Simulation summary

## NbAl (Cmmm, no. 65), Zn-for-Al substitution (site 2 of 2), Zn doping level: 8.33%
WC results
electronic DOS in a window of about ±0.4 eV centered on the Fermi energy: 0.541 states/eV per atom

## Ge₅Si₄C₃ (Cm, no. 8)
DFT (LDA) results
electronic DOS in a window of about ±0.4 eV centered on the Fermi energy: 0.107 states/eV per atom

## HfTiV₂O₈ (Immm, no. 71)
DFT (LDA) results
electronic DOS in a window of about ±0.4 eV centered on the Fermi energy: 0.459 states/eV per atom
spin polarization ratio near the Fermi energy: 87.18 %
highest spin magnetic moment among all atomic sites: 0.910 μB

## LaSb₂As₃ (P6̄m2, no. 187), neutral Sb vacancy, supercell size: 24 atoms
DFT-PBE results
electronic DOS in a window of about ±0.4 eV centered on the Fermi energy: 0.423 states/eV per atom

## HfWO₄ (P4/mmm, no. 123), neutral Cu interstitial defect, supercell size: 24 atoms
DFT-PBE results
electronic DOS in a window of about ±0.4 eV centered on the Fermi energy: 0.536 states/eV per atom

## IrCuAl₂ (Cmme, no. 67)
r²SCAN+SOC results
electronic DOS in a window of about ±0.4 eV centered on the Fermi energy: 0.069 states/eV per atom

## WC-type NbN (P-6m2)
SCAN results
electronic DOS in a window of about ±0.4 eV centered on the Fermi energy: 0.099 states/eV per atom

## Au₃AgIn (P3m1, no. 156)
DFT-PBE results
electronic DOS in a window of about ±0.4 eV centered on the Fermi energy: 0.291 states/eV per atom

## Y2C2IBr, sheet
rev-vdW-DF2 results
electronic DOS in a window of about ±0.4 eV centered on the Fermi energy: 0.255 states/eV per atom

## W₉Ge₆Si₁₀Sb₂ (Cm, no. 8), intermediate pair
rev-vdW-DF2 results
electronic DOS in a window of about ±0.4 eV centered on the Fermi energy: 0.254 states/eV per atom

## Ge₃C₂ (Cm, no. 8)
DFT-PBEsol results
electronic DOS in a window of about ±0.4 eV centered on the Fermi energy: 0.194 states/eV per atom

## W₃GeSi₅ (Cm, no. 8), neutral O interstitial defect, supercell size: 27 atoms
DFT-PBEsol results
electronic DOS in a window of about ±0.4 eV centered on the Fermi energy: 0.193 states/eV per atom

## SnSiTe (P4/nmm, no. 129), Se-for-Te substitution, 1/8 substitution
optB86b-vdW results
electronic DOS in a window of about ±0.4 eV centered on the Fermi energy: 0.404 states/eV per atom

## ScCu₂N₂Cl (P6̄m2, no. 187), neutral Cl vacancy, supercell size: 24 atoms
DFT (LDA) results
electronic DOS in a window of about ±0.4 eV centered on the Fermi energy: 0.760 states/eV per atom

## CoNiSi₄ (R3̄m, no. 166), neutral Ni vacancy, supercell size: 24 atoms
r²SCAN+rVV10 results
electronic DOS in a window of about ±0.4 eV centered on the Fermi energy: 0.229 states/eV per atom

## Al₃Ir (P6₃/mmc, no. 194), Cu-for-Al substitution, 1/36 substitution
DFT-r2SCAN results
electronic DOS in a window of about ±0.4 eV centered on the Fermi energy: 0.280 states/eV per atom

## In₃B₂AlSb₆ (P2, no. 3)
vdW-DF-C09 results
electronic DOS in a window of about ±0.4 eV centered on the Fermi energy: 0.077 states/eV per atom

## TaTi₃Si₄ (Pmmm, no. 47), Sn-for-Si substitution (site 2 of 2), Sn doping level: 25%
LAK results
electronic DOS in a window of about ±0.4 eV centered on the Fermi energy: 0.532 states/eV per atom

## Ti₄Co₇Ge₆ (Im3̄m, no. 229)
MS2 results
remark: doubtful
electronic DOS in a window of about ±0.4 eV centered on the Fermi energy: 0.585 states/eV per atom

## ScAl2P3 (P-6m2), C substituting for P (next to 6 Al), 1 in 12
DFT-PBE results
electronic DOS in a window of about ±0.4 eV centered on the Fermi energy: 0.299 states/eV per atom

## CaZn5 (P6/mmm), Al substituting for Zn (6-fold site), 10% Al
DFT-PBE results
remark: doubtful
electronic DOS in a window of about ±0.4 eV centered on the Fermi energy: 0.345 states/eV per atom

## Sr₅Sb₂PO₁₂ (P1̄, no. 2)
DFT (LDA) results
electronic DOS in a window of about ±0.4 eV centered on the Fermi energy: 0.096 states/eV per atom

## TaWS₄ (P6̄m2, no. 187), Sb-for-S substitution (next to 3 W), Sb doping level: 25%
optB88-vdW results
electronic DOS in a window of about ±0.4 eV centered on the Fermi energy: 0.652 states/eV per atom

## copper, substitutional Pb dopant, 1/27 substitution
DFT-PBEsol results
electronic DOS in a window of about ±0.4 eV centered on the Fermi energy: 0.308 states/eV per atom